Within DFT (r2SCAN), BiSbTe2 in No. 156 is found to have a plasmonic quality factor −ε_1/ε_2 at 300 nm of 1.51, a reflectance (300 nm) of 70 %, a visible light transmittance of a film 10 nm thick of 7 % and a difference in %R between polarizations (λ = 300 nm) of 13 points.
Within DFT (r2SCAN), 6R-calcium digermanide in No. 166 is found to have a plasmonic quality factor −ε_1/ε_2 at 300 nm of 0.23, a reflectance (300 nm) of 54 %, a visible light transmittance of a film 10 nm thick of 21 % and a difference in %R between polarizations (λ = 300 nm) of 22 points.
Within r2SCAN+rVV10, the calcium arsenide Ca2As in No. 139 is found to have a plasmonic quality factor −ε_1/ε_2 at 300 nm of 0.00.
Within DFT (r2SCAN), the lithium gallium germanide LiGaGe in No. 186 is found to have a plasmonic quality factor −ε_1/ε_2 at 300 nm of 0.63, a reflectance (300 nm) of 66 % and a visible light transmittance of a film 10 nm thick of 13 %.